DFT results

Calculations on orthorhombic BaSrZrTiO6 [#47] with PBE yield a heat of formation of -3.18 eV/atom. Calculations on monoclinic RuNiSi2 [#4] with PBEsol yield a heat of formation of -0.69 eV/atom.